Computed values

a-Al2O3 (7.2 OH/nm²), reaction OH* + Hacac → acac* + H2O (Hacac = acetylacetone (enol)), in-plane cell area 1.11 nm² by r²SCAN+rVV10 (remark: one patch of a glass that a learned potential made; the slab has a lower form) => qB(reacting Al, TS) from Bader charge analysis 2.59 e, qB(reacting H, TS) from Bader charge analysis 0.67 e
reaction Mo(N(CH3)2)2* → Mo(CH3NCH2)(N(CH3)2)* + H* on Mo(111) by rev-vdW-DF2 => C-H bond length in the transition state (breaking bond) 1.57 Å, absolute value of the transition-state imaginary frequency, frozen slab 897 cm⁻¹, Bader charge on the adsorbate in the transition state (net) -0.62 e, ZPVE correction to the forward barrier height -0.16 eV
reactant complex of the gas-phase reaction Ru(cyclo[CHCHCHCHN])(EtCp) + SiF(OSiH3)3 → Ru(EtCp)F + Si(OSiH3)3(cyclo[NCHCHCHCH]), singlet; second reactant: a molecular model of a fluoride; surface modeled: silica by ωB97M-V//ωB97X-D3(BJ) (remark: not checked against measurements) => 298 K enthalpy referenced to the isolated reactants -37.2 kJ/mol
gaseous PtCl(CO), name: carbonylchloroplatinum by B2GP-PLYP-D3(BJ)//ωB97X-D3(BJ) (remark: not checked against measurements) => IP_vert 10.31 eV, adiabatic ionization potential 9.83 eV, VEA 3.61 eV, EA_ad 3.81 eV, VDE of the anion 3.93 eV
alpha-quartz SiO2 (space group P3221), S on O's site next to a vacancy of Si, charge +2 by r2SCAN => QTAIM charge of a single O atom 2.1 Å away from the defect centre -1.42 e, QTAIM charge of a single O atom 2.3 Å away from the defect centre -1.39 e, QTAIM charge of a single O atom 2.6 Å away from the defect centre -1.60 e, QTAIM charge of a single Si atom 2.8 Å away from the defect centre 3.21 e, average partial charge from Bader analysis of 2 oxygen atoms 2.9 Å away from the defect center -1.60 e, QTAIM charge of a single O atom 3.0 Å away from the defect centre -1.41 e
a-InGaZnO (In:Ga:Zn = 3:1:2), Zn atom (bonded to 4 O; 3.20 Å from the defect) at interstitial H (charge -1; as H on metal; nearest metals Zn at 1.7 Å, In at 1.9 Å, In at 2.8 Å, Zn at 3.0 Å and Zn at 3.2 Å) by r2SCAN (remark: such values missed their lab check; a learned potential made the glass; usually not the lowest form at this charge; includes a lasting rearrangement of the glass; the sign means little, as η is near 1) => ⁶⁷Zn C_Q 14.9 MHz, ηQ 0.93
H2O + I → HI + OH reaction with all species adsorbed on Co(0001) by harmonic transition-state theory on RPBE//rev-vdW-DF2 => log10 of the forward reaction rate per site in s⁻¹ at unit coverages and 200 °C -5.5, log10 of the forward reaction rate per site in s⁻¹ at unit coverages and 300 °C -2.5, log10 of the forward reaction rate per site in s⁻¹ at unit coverages and 400 °C -0.3, log10 of the reverse rate constant in s⁻¹ at 300 °C, per site at unit coverages 11.2
Al5Rh2 (space group P63/mmc, No. 194) by rev-vdW-DF2 => heat of formation -0.73 eV/atom